| compound | symmetry | system | theory | remark | E_form [eV] |
|---|---|---|---|---|---|
| Cd3ZnSe2Te2 | Amm2 | neutral Zn vacancy, 32-atom cell, from the pure elements | r2SCAN+D3(BJ) | doubtful: it includes the strain energy of another functional's geometry | 2.85 |
| TiTaFeCo | F-43m | neutral tantalum monovacancy (V_{Ta}), 32-atom cell, from the pure elements | r²SCAN | doubtful | 3.15 |
| Ga₈P₃As₃Sb₂ | Amm2 | neutral gallium monovacancy (V_{Ga}) (next to 4 P), 32-atom cell, from the pure elements | GGA-PBEsol | doubtful | 3.49 |
| Pd₇Ag₅ | Pmm2 | neutral palladium monovacancy (V_{Pd}) (site 3 of 5), 36-atom cell, Pd-rich | HSE | doubtful: it includes the strain energy of another functional's geometry | 1.42 |
| NbMo₃Al₂C₂ | P3m1 | neutral aluminum antisite on the molybdenum site (Al_{Mo}) (site 3 of 3), 32-atom cell, from the pure elements | revTPSS | doubtful: it includes the strain energy of another functional's geometry | 0.96 |
| Ba₂Au₄Zn₃Ga | P-4m2 | neutral zinc monovacancy (V_{Zn}) (4-fold site), 30-atom cell, from the pure elements | r²SCAN | - | 0.59 |
| LaCu₂BiO₂Te₂ | P4mm | neutral tellurium antisite on the copper site (Te_{Cu}), 32-atom cell, from the pure elements | r²SCAN | - | 2.14 |
| V₂W₃N₅ | P-6m2 | neutral vanadium monovacancy (v_{V}), 40-atom cell, from the pure elements | GGA-PBEsol | - | 3.44 |